Calculated properties

One H2O molecule in P2O5-SiO2 glass with an atomic ratio Si:P of 8:1 (model composition Si₃₂P₄O₇₄) (at one cell's lowest site, centred 2.16 Å from the nearest atom of the undisturbed glass, closest contact H to O 1.70 Å) was studied in r2SCAN on r2SCAN+rVV10 geometries (remark: not checked against measurements; the glass is a bond-switching model), where its solution energy (relative to the free gas, negative if bound) equals -0.38 eV.
Co in an interstitial position in cubic tungsten (W) in Pm3̄n, no. 223 was studied in r²SCAN (remark: not checked against measurements), where its impurity formation energy of Co with μ_Co = E_bulk(Co) equals 4.92 eV.